Computed values

Compound, Symmetry, System, Theory, Result
Br₅InTl₄, I4/m, "(100)-oriented surface, 10.3 Å slab", HSE06 hybrid DFT, calculated E_g 3.1 eV
Ni8Te, I4/mmm, "(001) surface, 7.2 Å film", r2SCAN meta-GGA, work function φ 4.7 eV
Mo₃S₅Se₃Ti, P3m1, -, MS-B86bl, DOS within ~0.4 eV of E_F 0.129 states/eV per atom
ordered W₀.₂₅Mo₀.₇₅P₁.₅Sb₀.₂₅As₀.₂₅, Cm, -, DFT (PBEsol), B_0 178 GPa